Zr4Ru (space group I4/m), (101) surface, 12.1 Å film | optB88-vdW (remark: doubtful: it includes the strain energy of another functional's geometry) | surface formation energy 2.03 J/m²
hexagonal LaNi2Ga (space group P6_3/mmc), (10-10) surface, slab thickness = 14.4 Å | LDA (remark: doubtful: it includes the strain energy of another functional's geometry) | surface formation energy 1.80 J/m²
tetragonal Hf2Au3Cu (space group P4mm), (110) surface, slab thickness = 9.8 Å | PBEsol | surface formation energy 1.36 J/m²
LaPdGeN (space group P4/nmm), (100) surface, 3.9 Å film | r²SCAN | surface formation energy 0.96 J/m²